EAM (force field) gives Fe2PdPt5 in I4/mmm (remark: not the ground state) an average volume per atom of 13.9 Å³/atom.
r²SCAN predicts that a Cl-on-Se substitution (ClSe) (site 2 of 2) in ordered Mg0.5Zn0.5Se in Pmc21 (substitution level 1/16) has a substitution energy of 1.31 eV.
r2SCANh predicts that CdCN2 in R-3m has a calculated widest gap in the density of states around E_F of 3.514 eV and a calculated electronic gap between occupied and empty levels of 3.514 eV.
r2SCAN+rVV10 gives the (001) surface of FeAlGe in P4/nmm (5.5 Å film) a WF of 4.10 eV.
v2-sregTM gives the (001) surface of CaMg4Au2 in P42/mnm (4.4 Å film) (remark: doubtful) a WF of 3.57 eV.
HISS gives BaNb4O6 in Cmmm a DOS within ~0.4 eV of E_F of 0.135 states/eV per atom.
r²SCAN gives Sb substituting for Te in Mg2SeTe in P4/mmm (1 in 8) a substitution energy of 2.32 eV.
HSEsol gives the (010) surface of Au4ZnGe in Fddd (8.9 Å film) a DOS within ~0.2 eV of E_F of 0.322 states/eV per atom.
HISS gives Ba2LaRuO6 in Fm-3m (remark: not the ground state) a net magnetic moment μ of 0.30 μB/atom.
HSE06 gives V substituting for Zr in L12 ZrAl3 in Pm-3m (1 in 8) a DOS within ~0.4 eV of E_F of 0.387 states/eV per atom.
r²SCAN gives the (110) surface of IrNiCu2 in P4mm (9.2 Å film) an average nearest-neighbor distance of 2.469 Å, a film thickness (nucleus to nucleus) of 7.340 Å and a shortest interatomic distance of 2.426 Å.
LDA predicts that Hg4Se3S in Cm (remark: doubtful: it includes the strain energy of another functional's geometry) has a ΔE_f of -0.22 eV atom⁻¹.